Computed values

Q: What does r²SCAN give for an In atom (with a share of the trapped electrons; neighbours O at 2.16, 2.29, 2.31, 2.32 and 2.43 Å; nearest metal In at 2.92 Å; 1.91 Å from the defect) at an O vacancy holding one H (charge -1; as H on metal; the missing O was bonded to 4 In; nearest metals In at 1.8 Å, In at 1.9 Å, In at 2.1 Å, In at 2.8 Å and Ga at 3.7 Å) in amorphous In-Ga-Zn oxide (In:Ga:Zn = 5:1:3) (remark: a learned potential made the glass; it may ionize in a larger cell; metals trap two of the electrons, and in HSE06 such forms are almost never as stable as charge +1)?
A: The ns(defect) − ns(no defect) within the same atom's sphere is 0.12.